Crystal, Symmetry, System, Theory, Result
Be₃S₅Se₃Zn₅, P3m1, -, DFT-LDA, volume 18.0 Å³ per atom
PtPd5, Cmmm, -, SevenNet-l3i5 (machine-learned potential), bulk modulus 184 GPa
HP3-S₂Si, -, "+1.6% equibiaxial strain in (001), other strain components zero", DFT-LDA, theoretical band gap 2.51 eV
Al₅MoTi₂, Pmm2, -, HSE, lowest optical phonon at the zone centre (negative if imaginary) 170.7 cm⁻¹